First-principles data

compound, case, functional, remark, result
reaction Ru(C2H5)Cp(CO)2* → RuCp(CO)2* + C2H5* on Ru(10-11), -, harmonic transition-state theory on rev-vdW-DF2, this method missed its lab check on barriers, "lg(k_fwd/s⁻¹) at 200 °C 3.8; lg(k_fwd/s⁻¹) at 300 °C 5.7; lg(k_fwd/s⁻¹) at 400 °C 7.0; log10(k_rev/s⁻¹) at 300 °C, per site at unit coverages -6.1"
the reaction (CH3)3CNH2* → (CH3)3CNH* + H* on Al-terminated Al3Ta(110) precovered with 17.2 Al per nm², 1.4 nm² cell, harmonic transition-state theory on rev-vdW-DF2, this method missed its lab check on clean surfaces' barriers, "lg(k_fwd/s⁻¹) at 200 °C 3.3; lg(k_fwd/s⁻¹) at 300 °C 5.1; lg(k_fwd/s⁻¹) at 400 °C 6.3; log10(k_rev/s⁻¹) at 300 °C, per site at unit coverages 0.5; log₁₀ of the surface reaction probability per collision from the gas phase at 300 °C -4.1"
the reaction C6H6* → cyclo[CCHCHCHCHCH]* + H* on Rh(100), -, harmonic transition-state theory on RPBE//rev-vdW-DF2, -, "lg(k_fwd/s⁻¹) at 200 °C -1.0; lg(k_fwd/s⁻¹) at 300 °C 1.5; lg(k_fwd/s⁻¹) at 400 °C 3.2; log10(k_rev/s⁻¹) at 300 °C, per site at unit coverages 8.8; log₁₀ of the surface reaction probability per collision from the gas phase at 300 °C -4.9"
surface reaction Mo((CH3)3CN)2Cl2(a) → Mo((CH3)3CN)Cl2(a) + (CH3)3CN(a) on Mo(110) with a preadsorbed B density of 24.0 nm⁻², supercell area of 1.75 nm², harmonic transition-state theory on optB88-vdW//rev-vdW-DF2, "the same calculation in rev-vdW-DF2 missed its lab check on clean surfaces' barriers; an adsorbed state may be short-lived; the barrier may be far too high, as the path may not begin at the reactant's lowest pose; the search may have missed a lower arrangement of the layer; may be too fast, as any rise to the separated fragments isn't counted", lg(k_fwd/s⁻¹) at 200 °C -5.4; lg(k_fwd/s⁻¹) at 300 °C -1.7; lg(k_fwd/s⁻¹) at 400 °C 1.0
reaction AlH3(N(CH3)3)* → AlH2(N(CH3)3)* + H* on Al/Co-terminated CoAl(110) precovered with 6.6 CO per nm², supercell area of 0.91 nm², harmonic transition-state theory on r2SCAN+rVV10//rev-vdW-DF2, "the same calculation in rev-vdW-DF2 missed its lab check on clean surfaces' barriers; the saddle has no imaginary mode on a rigid slab; the slab's lower magnetic state isn't used; may be too fast, as any rise to the separated fragments isn't counted", lg(k_fwd/s⁻¹) at 200 °C 2.0; lg(k_fwd/s⁻¹) at 300 °C 3.9; lg(k_fwd/s⁻¹) at 400 °C 5.2; log10 of the unblocked reaction probability per gas-surface encounter at 300 °C (no blocking by the layer) 0.0
reaction Ta(NH2)Cp2* → TaCp2* + NH2* on N-terminated ε-TaN(10-11), -, harmonic transition-state theory on r2SCAN+rVV10//rev-vdW-DF2, the same calculation in rev-vdW-DF2 missed its lab check on barriers, "lg(k_fwd/s⁻¹) at 200 °C 7.5; lg(k_fwd/s⁻¹) at 300 °C 8.3; lg(k_fwd/s⁻¹) at 400 °C 8.9; log10(k_rev/s⁻¹) at 300 °C, per site at unit coverages -2.2"
surface dissociation step SiI2CH2CHCH2* + * → SiICH2CHCH2* + I* on Co/Si-terminated CoSi2(110), -, harmonic transition-state theory on r2SCAN+rVV10//rev-vdW-DF2, the same calculation in rev-vdW-DF2 missed its lab check on barriers, lg(k_fwd/s⁻¹) at 200 °C 11.6; lg(k_fwd/s⁻¹) at 300 °C 11.8; lg(k_fwd/s⁻¹) at 400 °C 11.9
SiH2I2* dissociating to SiHI2* + H* on Ni/Si-terminated NiSi(111) at 1.9 acac/nm², "1.54 nm² cell, acac: acetylacetonate", harmonic transition-state theory on r2SCAN+rVV10//rev-vdW-DF2, the same calculation in rev-vdW-DF2 missed its lab check on clean surfaces' barriers; a lower path may have been missed; the saddle is mainly another motion than the bond's breaking, "lg(k_fwd/s⁻¹) at 200 °C 11.6; lg(k_fwd/s⁻¹) at 300 °C 11.7; lg(k_fwd/s⁻¹) at 400 °C 11.8; log10(k_rev/s⁻¹) at 300 °C, per site at unit coverages 0.6; log10 of the unblocked reaction probability per gas-surface encounter at 300 °C (no blocking by the layer) -0.3"
reaction Sc(Me-amd)2* → Sc(CH3NC(CH3)NCH2)(Me-amd)* + H* on Sc/Si-terminated ScSi(010) (axes c < a < b), "Me-amd: N,N'-dimethylacetamidinate", harmonic transition-state theory on optB88-vdW//rev-vdW-DF2, the same calculation in rev-vdW-DF2 missed its lab check on barriers, "lg(k_fwd/s⁻¹) at 200 °C 3.7; lg(k_fwd/s⁻¹) at 300 °C 5.3; lg(k_fwd/s⁻¹) at 400 °C 6.4; log10(k_rev/s⁻¹) at 300 °C, per site at unit coverages 4.1"
decomposition of adsorbed Mo(NH3)(PF3)4 to adsorbed Mo(PF3)4 and NH3 over the Mo/N-terminated (001) surface of β-Mo2N, -, harmonic transition-state theory on rev-vdW-DF2, this method missed its lab check on barriers; further bonds break past the saddle, lg(k_fwd/s⁻¹) at 200 °C 8.6; lg(k_fwd/s⁻¹) at 300 °C 9.4; lg(k_fwd/s⁻¹) at 400 °C 9.9
the reaction cyclo[C(CH3)(SiCl3)CHCHCHCH]* → (MeCp)* + SiCl3* on Si-terminated ZrSi2(021) (axes c < a < b), -, harmonic transition-state theory on rev-vdW-DF2, this method missed its lab check on barriers; further bonds break past the saddle, "lg(k_fwd/s⁻¹) at 200 °C 0.0; lg(k_fwd/s⁻¹) at 300 °C 2.6; lg(k_fwd/s⁻¹) at 400 °C 4.4; log10(k_rev/s⁻¹) at 300 °C, per site at unit coverages -7.9; log₁₀ of the surface reaction probability per collision from the gas phase at 300 °C -6.6"
CHCCCHO* + O* → CHCCCO* + OH* on Ir(100), -, harmonic transition-state theory on rev-vdW-DF2, this method missed its lab check on barriers, "log10 of the forward rate constant in s⁻¹ at 200 °C, per site at unit coverages 3.2; log10 of the forward rate constant in s⁻¹ at 300 °C, per site at unit coverages 5.1; log10 of the forward rate constant in s⁻¹ at 400 °C, per site at unit coverages 6.4; log10(k_rev/s⁻¹) at 300 °C, per site at unit coverages 2.4"
decomposition of adsorbed Hf(NH2)F2 to adsorbed HfF2 and adsorbed NH2 on Hf/N-terminated HfN(100), -, harmonic transition-state theory on RPBE//rev-vdW-DF2, -, "lg(k_fwd/s⁻¹) at 200 °C -0.9; lg(k_fwd/s⁻¹) at 300 °C 1.4; lg(k_fwd/s⁻¹) at 400 °C 3.0; log10(k_rev/s⁻¹) at 300 °C, per site at unit coverages 9.3"
the reaction ZrF4* + Al* → ZrF3* + AlF* on Al-terminated D023-ZrAl3(110), -, harmonic transition-state theory on rev-vdW-DF2, "this method missed its lab check on barriers; the saddle is only one stage's, and another may be higher; DFT didn't follow the whole path", "log10 of the forward rate constant in s⁻¹ at 200 °C, per site at unit coverages -0.6; log10 of the forward rate constant in s⁻¹ at 300 °C, per site at unit coverages 1.7; log10 of the forward rate constant in s⁻¹ at 400 °C, per site at unit coverages 3.4; log10(k_rev/s⁻¹) at 300 °C, per site at unit coverages 9.3"
surface dissociation step Al(CH3)2F* + * → Al(CH3)2* + F* on Al/Ru-terminated RuAl(110), -, harmonic transition-state theory on r2SCAN+rVV10//rev-vdW-DF2, the same calculation in rev-vdW-DF2 missed its lab check on barriers; the slab's lower magnetic state isn't used, "lg(k_fwd/s⁻¹) at 200 °C 4.6; lg(k_fwd/s⁻¹) at 300 °C 6.1; lg(k_fwd/s⁻¹) at 400 °C 7.2; log10(k_rev/s⁻¹) at 300 °C, per site at unit coverages 10.3; log₁₀ of the surface reaction probability per collision from the gas phase at 300 °C 0.0"
reaction H2* → 2 H* on Ru/Si-terminated CsCl-type RuSi(110) precovered with 14.4 H per nm², supercell area of 0.97 nm², harmonic transition-state theory on optB88-vdW//rev-vdW-DF2, the same calculation in rev-vdW-DF2 missed its lab check on clean surfaces' barriers; getting through the layer probably has a higher barrier, "lg(k_fwd/s⁻¹) at 200 °C 7.8; lg(k_fwd/s⁻¹) at 300 °C 8.2; lg(k_fwd/s⁻¹) at 400 °C 8.4; log10(k_rev/s⁻¹) at 300 °C, per site at unit coverages 12.6; log10 of the unblocked reaction probability per gas-surface encounter at 300 °C (no blocking by the layer) -3.3"
the reaction Co(acac)2* → Co(acac)* + acac* on Co/Si-terminated CoSi(100) precovered with 10.2 H per nm², "1.56 nm² cell, acac: acetylacetonate", harmonic transition-state theory on optB88-vdW//rev-vdW-DF2, "the same calculation in rev-vdW-DF2 missed its lab check on clean surfaces' barriers; DFT didn't follow the whole path; may be too fast, as any rise to the separated fragments isn't counted", lg(k_fwd/s⁻¹) at 200 °C -2.4; lg(k_fwd/s⁻¹) at 300 °C 0.6; lg(k_fwd/s⁻¹) at 400 °C 2.7; log10 of the unblocked reaction probability per gas-surface encounter at 300 °C (no blocking by the layer) -4.8
surface dissociation step Ti(CH3)Cl2* + * → Ti(CH3)Cl* + Cl* on Si/Ti-terminated Ti5Si3(0001), -, harmonic transition-state theory on r2SCAN+rVV10//rev-vdW-DF2, "the same calculation in rev-vdW-DF2 missed its lab check on barriers; run without spin, with rev-vdW-DF2's change with spin added; the program warned about an electronic state", "lg(k_fwd/s⁻¹) at 200 °C 8.0; lg(k_fwd/s⁻¹) at 300 °C 8.8; lg(k_fwd/s⁻¹) at 400 °C 9.4; log10(k_rev/s⁻¹) at 300 °C, per site at unit coverages 4.4"
*H2O → *OH + *H on NiAl(100) (Al-terminated), -, harmonic transition-state theory on optB88-vdW//rev-vdW-DF2, the same calculation in rev-vdW-DF2 missed its lab check on barriers, "lg(k_fwd/s⁻¹) at 200 °C 11.6; lg(k_fwd/s⁻¹) at 300 °C 11.7; lg(k_fwd/s⁻¹) at 400 °C 11.9; log10(k_rev/s⁻¹) at 300 °C, per site at unit coverages -3.2; log₁₀ of the surface reaction probability per collision from the gas phase at 300 °C 0.0"
reaction Cu(CH3C(O)CHC(CH2)O)(acac)* → Cu(acac)* + CH3C(O)CHC(CH2)O* on Al/Cu-terminated η2-CuAl(001) (axes b < c < a), acac: acetylacetonate, harmonic transition-state theory on optB88-vdW//rev-vdW-DF2, the same calculation in rev-vdW-DF2 missed its lab check on barriers, "lg(k_fwd/s⁻¹) at 200 °C -0.3; lg(k_fwd/s⁻¹) at 300 °C 2.1; lg(k_fwd/s⁻¹) at 400 °C 3.7; log10(k_rev/s⁻¹) at 300 °C, per site at unit coverages -4.1"
the reaction Pt(cod)* → Pt(cyclo[CH2CH2CHCHCH2CHCHCH])* + H* on Pt(111), "cod: 1,5-cyclooctadiene", harmonic transition-state theory on r2SCAN+rVV10//rev-vdW-DF2, the same calculation in rev-vdW-DF2 missed its lab check on barriers, "lg(k_fwd/s⁻¹) at 200 °C 2.3; lg(k_fwd/s⁻¹) at 300 °C 4.1; lg(k_fwd/s⁻¹) at 400 °C 5.5; log10(k_rev/s⁻¹) at 300 °C, per site at unit coverages 4.1"
bond-breaking step CHCHCHC* → C2H2* + CHC* on C54-TiSi2(131) (a < b < c) terminated in Si/Ti, -, harmonic transition-state theory on optB88-vdW//rev-vdW-DF2, the same calculation in rev-vdW-DF2 missed its lab check on barriers, "lg(k_fwd/s⁻¹) at 200 °C -5.5; lg(k_fwd/s⁻¹) at 300 °C -2.2; lg(k_fwd/s⁻¹) at 400 °C 0.2; log10(k_rev/s⁻¹) at 300 °C, per site at unit coverages 1.2"
decomposition of SiH3N(CH3)2* to SiH2N(CH3)2* + H* over silicon-terminated NbSi2(10-12) with preadsorbed iodine (5.2 atoms/nm²), supercell area of 1.53 nm², harmonic transition-state theory on RPBE//rev-vdW-DF2, "an adsorbed state may be short-lived; the surface itself rearranges; the layer rearranges into a higher form than its reference, and a lower one may exist; no saddle, as the path falls straight to the products; may be too fast, as any rise to the separated fragments isn't counted; the reactant is unbound in this method, so this means little", lg(k_fwd/s⁻¹) at 200 °C 13.0; lg(k_fwd/s⁻¹) at 300 °C 13.1; lg(k_fwd/s⁻¹) at 400 °C 13.1
*AlHF → *AlH + *F on Ni2Al3(10-11) (Al-terminated), -, harmonic transition-state theory on optB88-vdW//rev-vdW-DF2, the same calculation in rev-vdW-DF2 missed its lab check on barriers, "lg(k_fwd/s⁻¹) at 200 °C 9.8; lg(k_fwd/s⁻¹) at 300 °C 10.3; lg(k_fwd/s⁻¹) at 400 °C 10.6; log10(k_rev/s⁻¹) at 300 °C, per site at unit coverages 8.5"
decomposition of adsorbed SiClI2 to adsorbed SiI2 and adsorbed Cl on silicon-terminated HfSi(210) (indexed with b < c < a), -, harmonic transition-state theory on RPBE//rev-vdW-DF2, "only an estimate, as no saddle converged", "lg(k_fwd/s⁻¹) at 200 °C 10.5; lg(k_fwd/s⁻¹) at 300 °C 10.9; lg(k_fwd/s⁻¹) at 400 °C 11.1; log10(k_rev/s⁻¹) at 300 °C, per site at unit coverages 6.3"
the reaction Ni(CH2CHCH2)(Cp)* → Ni(cyclo[CCHCHCHCH])(CH2CHCH2)* + H* on Ni-terminated δ-Ni2Si(100) (axes b < a < c) precovered with 4.8 I per nm², 1.05 nm² cell, harmonic transition-state theory on rev-vdW-DF2, "this method missed its lab check on clean surfaces' barriers; the layer rearranges into a higher form than its reference, and a lower one may exist; may be too fast, as any rise to the separated fragments isn't counted", lg(k_fwd/s⁻¹) at 200 °C -2.3; lg(k_fwd/s⁻¹) at 300 °C 0.2; lg(k_fwd/s⁻¹) at 400 °C 1.9; log10 of the unblocked reaction probability per gas-surface encounter at 300 °C (no blocking by the layer) -10.6
elementary reaction Si2Cl6* → SiCl2SiCl3* + Cl* on Si-terminated MoSi2(112) (tetragonal phase) at a preadsorbed Si coverage of 16.9 nm⁻², supercell area of 1.24 nm², harmonic transition-state theory on rev-vdW-DF2, "this method missed its lab check on clean surfaces' barriers; the surface itself rearranges; the layer rearranges into a lower form than its reference; the layer has a lower arrangement that the search missed; counts from the reactant's rearranged layer; DFT didn't follow the whole path; may be too fast, as any rise to the separated fragments isn't counted", lg(k_fwd/s⁻¹) at 200 °C 9.9; lg(k_fwd/s⁻¹) at 300 °C 10.3; lg(k_fwd/s⁻¹) at 400 °C 10.6
reaction H2* → 2 H* on Al/Rh-terminated RhAl(110) precovered with 15.8 Al per nm², supercell area of 1.01 nm², harmonic transition-state theory on RPBE//rev-vdW-DF2, the surface itself rearranges, "lg(k_fwd/s⁻¹) at 200 °C 0.1; lg(k_fwd/s⁻¹) at 300 °C 1.7; lg(k_fwd/s⁻¹) at 400 °C 2.8; log10(k_rev/s⁻¹) at 300 °C, per site at unit coverages 3.1; log₁₀ of the surface reaction probability per collision from the gas phase at 300 °C -10.3"
decomposition of SiH2Cl2* to SiHCl2* + H* over silicon-terminated tetragonal WSi2(112) with preadsorbed oxygen (12.9 atoms/nm²), supercell area of 1.24 nm², harmonic transition-state theory on optB88-vdW//rev-vdW-DF2, "the same calculation in rev-vdW-DF2 missed its lab check on clean surfaces' barriers; the surface itself rearranges; the barrier may be too high, as the path starts above the reactants' lowest state; the layer rearranges into a higher form than its reference, and a lower one may exist; may include a further rebuilding of the surface", "lg(k_fwd/s⁻¹) at 200 °C -9.5; lg(k_fwd/s⁻¹) at 300 °C -5.8; lg(k_fwd/s⁻¹) at 400 °C -3.2; log10(k_rev/s⁻¹) at 300 °C, per site at unit coverages -7.4"
Zn(C2H5)2_ads + WO2Cl2_ads → Zn(C2H5)2Cl_ads + WO2Cl_ads over W(110), -, harmonic transition-state theory on rev-vdW-DF2, "this method missed its lab check on barriers; a pose with a barely broken bond is lower; the path's real top is probably higher; only an estimate, as no saddle converged", "log10 of the forward rate constant in s⁻¹ at 200 °C, per site at unit coverages -3.7; log10 of the forward rate constant in s⁻¹ at 300 °C, per site at unit coverages -0.7; log10 of the forward rate constant in s⁻¹ at 400 °C, per site at unit coverages 1.3"
the reaction MoOBr4* → MoBr4* + O* on Si-terminated Mo5Si3(110), -, harmonic transition-state theory on optB88-vdW//rev-vdW-DF2, "the same calculation in rev-vdW-DF2 missed its lab check on barriers; the barrier may be far too high, as the path may not begin at the reactant's lowest pose", "lg(k_fwd/s⁻¹) at 200 °C 5.2; lg(k_fwd/s⁻¹) at 300 °C 6.5; lg(k_fwd/s⁻¹) at 400 °C 7.5; log10(k_rev/s⁻¹) at 300 °C, per site at unit coverages 2.2; log₁₀ of the surface reaction probability per collision from the gas phase at 300 °C 0.0"
dissociation step *CH3NC(CH3)(O)NCH2 → *CH3NC(CH3)O + *CH2N on the (0001) facet of Co, -, harmonic transition-state theory on r2SCAN+rVV10//rev-vdW-DF2, the same calculation in rev-vdW-DF2 missed its lab check on barriers, "lg(k_fwd/s⁻¹) at 200 °C 8.2; lg(k_fwd/s⁻¹) at 300 °C 9.2; lg(k_fwd/s⁻¹) at 400 °C 9.8; log10(k_rev/s⁻¹) at 300 °C, per site at unit coverages -3.8"